Computed values

When ZrSn2 (space group Fddd) is calculated with r²SCAN+rVV10, the bulk modulus is 99 GPa.
When Lu17Al6CrO36 (space group P1) is calculated with r²SCAN, the bulk modulus is 177 GPa.
We ran r²SCAN on scandium vanadium telluride (Sc$_2$VTe$_4$) (space group C2/m) and found that its bulk modulus is 47 GPa.
When La7In3 (space group Immm) is calculated with r²SCAN+rVV10, the bulk modulus is 44 GPa.
We ran r²SCAN on Pr2Zn (space group I4/mmm) and found that its bulk modulus is 43 GPa.
When MgMnB$_2$O$_5$ (space group P-1) is calculated with r²SCAN, the bulk modulus is 124 GPa.
We ran r²SCAN on CoGa15Si16O48 (space group P31m) and found that its bulk modulus is 153 GPa.
When BaSiN$_2$ (space group Cmce) is calculated with r²SCAN+rVV10, the bulk modulus is 109 GPa.
When Hf$_3$BN$_2$ (space group Immm) is calculated with DFT-LDA, the bulk modulus is 258 GPa.
When indium aluminum antimonide (InAlSb$_2$) (space group I-42d) is calculated with r²SCAN, the bulk modulus is 50 GPa.
When europium aluminum fluoride (EuAlF$_5$) (space group Immm) is calculated with r²SCAN, the bulk modulus is 82 GPa.
We ran r²SCAN on η-Zr$_4$Cu$_2$O and found that its bulk modulus is 144 GPa.
We ran r²SCAN on intermetallic TaSn (space group P2$_1$3) and found that its bulk modulus is 155 GPa.
We ran r²SCAN on TiV (space group P21/m) and found that its bulk modulus is 111 GPa.
We ran r²SCAN+rVV10 on barium manganese phosphide (Ba$_{15}$MnP$_{48}$) (space group P1) and found that its bulk modulus is 44 GPa.
We ran r²SCAN+rVV10 on Rb2PtTe2 (space group Immm) and found that its bulk modulus is 27 GPa.
When titanium manganese arsenide (TiMnAs$_2$) (space group P-3m1) is calculated with r²SCAN, the bulk modulus is 90 GPa.
We ran r²SCAN on cobalt platinum silicide (Co$_{16}$PtSi$_{15}$) (space group Fm-3m) and found that its bulk modulus is 237 GPa.
We ran r²SCAN+rVV10 on lithium magnesium lead antimonide (Li$_3$Mg$_5$PbSb$_3$) (space group R3m) and found that its bulk modulus is 41 GPa.
When intermetallic NiZnGa (space group P4/nmm) is calculated with r²SCAN+rVV10, the bulk modulus is 143 GPa.
When intermetallic LaCu$_4$Al$_2$ (space group Pnma) is calculated with DFT-LDA, the bulk modulus is 119 GPa.
We ran r²SCAN+rVV10 on CdIn$_3$AsTe$_4$ (space group P1) and found that its bulk modulus is 33 GPa.
We ran r²SCAN on Bi$_3$ZrGe$_6$O$_{18}$ (space group P3) and found that its bulk modulus is 57 GPa.
We ran r²SCAN on Hf4CuSi4 (space group C2/m) and found that its bulk modulus is 161 GPa.